Simulation summary

At the r2SCAN level, HfLi4O6Rh in C2 shows an electron density of states mass of 7.7 m_e, an effective density of conduction states at 300 K of 5.3e+20 per cm³, a distance to the next conduction band of its spin of 2.38 eV, a distance to the conduction bottom of the other spin of 2.11 eV, a hole mass of 4.5 m_e and a hole density of states mass of 4.2 m_e.
According to r2SCAN, AgO6Yb3 in P-1 has an electron density of states mass of 19 m_e, an effective density of conduction states at 300 K of 2.1e+21 per cm³, a distance to the next conduction band of its spin of 0.00 eV, a hole mass of 5.5 m_e, a hole density of states mass of 7.3 m_e and an effective density of valence states at 300 K of 5e+20 per cm³.
According to r2SCAN, HgNaO4P in Cmcm has an electron density of states mass of 0.44 m_e, an effective density of conduction states at 300 K of 7.3e+18 per cm³, a distance to the next conduction band of 1.47 eV, a hole mass of 2.7 m_e, a hole density of states mass of 7.6 m_e and an effective density of valence states at 300 K of 5.2e+20 per cm³.
According to r2SCAN, gallogermanate bromide sodalite (BrGa3Ge3Na4O12) has an electron density of states mass of 0.44 m_e, an effective density of conduction states at 300 K of 7.4e+18 per cm³, a distance to the next conduction band of 1.76 eV, a hole mass of 48 m_e, a hole density of states mass of 30 m_e and an effective density of valence states at 300 K of 4.1e+21 per cm³.
According to r2SCAN, LiNbO3 in C2/c has an electron density of states mass of 8.4 m_e, an effective density of conduction states at 300 K of 6.1e+20 per cm³, a distance to the next conduction band of 0.00 eV, a hole mass of 3.5 m_e, a hole density of states mass of 7.2 m_e and an effective density of valence states at 300 K of 4.8e+20 per cm³.
At the r²SCAN+U level, F7Li4V in F-43m shows an electron density of states mass of 16 m_e, an effective density of conduction states at 300 K of 1.6e+21 per cm³, a distance to the next conduction band of its spin of 1.84 eV, a distance to the conduction bottom of the other spin of 1.26 eV, a hole mass of 34 m_e and a hole density of states mass of 19 m_e.
According to r2SCAN, AsCdO4Rb in R-3 has an electron density of states mass of 0.45 m_e, an effective density of conduction states at 300 K of 7.6e+18 per cm³, a distance to the next conduction band of 2.06 eV, a hole mass of 7.3 m_e, a hole density of states mass of 9.4 m_e and an effective density of valence states at 300 K of 7.2e+20 per cm³.
According to r2SCAN, Li2AgPaSe4 in P2/m has an electron density of states mass of 12 m_e, an effective density of conduction states at 300 K of 9.8e+20 per cm³, a distance to the next conduction band of 0.10 eV, a hole mass of 0.48 m_e, a hole density of states mass of 0.61 m_e and an effective density of valence states at 300 K of 1.2e+19 per cm³.
At the r²SCAN+U level, Ba2FeO6W in Immm shows an electron density of states mass of 1.8 m_e, an effective density of conduction states at 300 K of 5.8e+19 per cm³, a distance to the next conduction band of its spin of 0.44 eV, a hole mass of 4.4 m_e, a hole density of states mass of 6.3 m_e and an effective density of valence states at 300 K of 4e+20 per cm³.
At the r2SCAN level, M'-O4TaTb shows an electron density of states mass of 2.9 m_e, an effective density of conduction states at 300 K of 1.2e+20 per cm³, a distance to the next conduction band of 0.13 eV, a hole mass of 2.2 m_e, a hole density of states mass of 2.3 m_e and an effective density of valence states at 300 K of 8.6e+19 per cm³.
At the r2SCAN level, defect chalcopyrite Ga2Se4Zn in I-4 shows an electron density of states mass of 0.17 m_e, an effective density of conduction states at 300 K of 1.8e+18 per cm³, a distance to the next conduction band of 1.09 eV, a hole mass of 0.82 m_e, a hole density of states mass of 2.3 m_e and an effective density of valence states at 300 K of 9e+19 per cm³.
According to r2SCAN, CaReO3 in Imm2 has an electron density of states mass of 4.2 m_e, an effective density of conduction states at 300 K of 2.2e+20 per cm³, a distance to the next conduction band of 0.50 eV, a hole mass of 2.4 m_e, a hole density of states mass of 5.1 m_e and an effective density of valence states at 300 K of 2.9e+20 per cm³.
At the r2SCAN level, O25PV9 in I-4 shows an electron density of states mass of 7.0 m_e, an effective density of conduction states at 300 K of 4.6e+20 per cm³, a distance to the next conduction band of 0.00 eV, a hole mass of 4.7 m_e, a hole density of states mass of 5.5 m_e and an effective density of valence states at 300 K of 3.3e+20 per cm³.
At the r²SCAN+U level, Ba2Co2F11 in P32 shows an electron density of states mass of 22 m_e, an effective density of conduction states at 300 K of 2.5e+21 per cm³, a distance to the next conduction band of its spin of 0.00 eV, a distance to the conduction bottom of the other spin of 0.38 eV, a hole density of states mass of 16 m_e and an effective density of valence states at 300 K of 1.6e+21 per cm³.
At the r2SCAN level, BaIrO5Rb2 in Immm shows an electron density of states mass of 6.5 m_e, an effective density of conduction states at 300 K of 4.1e+20 per cm³, a distance to the next conduction band of its spin of 0.01 eV, a hole mass of 4.6 m_e, a hole density of states mass of 7.5 m_e and an effective density of valence states at 300 K of 5.1e+20 per cm³.
According to r2SCAN, K3O6Sb2Sc in P-3m1 has an electron density of states mass of 1.2 m_e, an effective density of conduction states at 300 K of 3.4e+19 per cm³, a distance to the next conduction band of 0.93 eV, a hole mass of 1.2 m_e, a hole density of states mass of 1.2 m_e and an effective density of valence states at 300 K of 3.2e+19 per cm³.
At the r2SCAN level, Ac4LaN5 in I4 shows an electron density of states mass of 0.42 m_e, an effective density of conduction states at 300 K of 6.8e+18 per cm³, a distance to the next conduction band of 1.20 eV, a hole mass of 0.71 m_e, a hole density of states mass of 1.5 m_e and an effective density of valence states at 300 K of 4.6e+19 per cm³.
At the r²SCAN+rVV10 level, La2NaPaS6 in R3 shows an electron density of states mass of 17 m_e, an effective density of conduction states at 300 K of 1.8e+21 per cm³, a distance to the next conduction band of 0.19 eV, a hole mass of 5.7 m_e, a hole density of states mass of 14 m_e and an effective density of valence states at 300 K of 1.4e+21 per cm³.
According to r²SCAN+rVV10, RaMg2Sb2 in P-3m1 has an electron density of states mass of 1.2 m_e, an effective density of conduction states at 300 K of 3.2e+19 per cm³, a distance to the next conduction band of 1.44 eV, a hole mass of 0.51 m_e, a hole density of states mass of 1.1 m_e and an effective density of valence states at 300 K of 2.7e+19 per cm³.
According to r²SCAN+U, F6FeInV in C2 has an electron density of states mass of 17 m_e, an effective density of conduction states at 300 K of 1.8e+21 per cm³, a distance to the next conduction band of its spin of 1.31 eV, a hole density of states mass of 20 m_e, an effective density of valence states at 300 K of 2.2e+21 per cm³ and a distance to the next valence band of its spin of 0.22 eV.
According to r²SCAN+rVV10, As2Au2Cs3Na in Pm has an electron density of states mass of 0.52 m_e, an effective density of conduction states at 300 K of 9.5e+18 per cm³, a distance to the next conduction band of 0.50 eV, a hole mass of 2.5 m_e, a hole density of states mass of 3.8 m_e and an effective density of valence states at 300 K of 1.9e+20 per cm³.
According to r²SCAN+U+rVV10, Br8CsTlV2 in R-3 has an electron density of states mass of 9.6 m_e, an effective density of conduction states at 300 K of 7.5e+20 per cm³, a distance to the next conduction band of its spin of 0.00 eV, a distance to the conduction bottom of the other spin of 0.92 eV, a hole mass of 3.9 m_e and a hole density of states mass of 5.3 m_e.
According to r²SCAN+rVV10, CsLuSe2 in R-3m has an electron density of states mass of 1.1 m_e, an effective density of conduction states at 300 K of 2.9e+19 per cm³, a distance to the next conduction band of 1.75 eV, a hole mass of 0.68 m_e, a hole density of states mass of 1.4 m_e and an effective density of valence states at 300 K of 4.4e+19 per cm³.
At the r²SCAN+U level, MgMo2O10P2 in P-1 shows an electron density of states mass of 6.3 m_e, an effective density of conduction states at 300 K of 4e+20 per cm³, a distance to the next conduction band of its spin of 0.56 eV, a hole mass of 1.4 m_e, a hole density of states mass of 5.9 m_e and an effective density of valence states at 300 K of 3.6e+20 per cm³.